DFT results

DFT (PBEsol) predicts that LaAuZn2Ge (I4mm) (remark: without LO-TO splitting) has a top optical phonon of 207 cm⁻¹.